Computed values

We ran B3LYP-D4/C-PCM on the second intermediate in the cleavage of the Ta–O bond of the Ta$_{2}$O$_{5}$ cluster model TaO(OH)$_{2}$-OTaO(OH)$_{2}$ by HF$_{2}$⁻ in aqueous solution (6 further explicit waters, etchant at 1 mol/L, a path on which the metal first binds the new group; at this point: with the bond whole and a new group other than water on the metal) and found that its r(Ta–O_leaving) is 1.860 angstrom.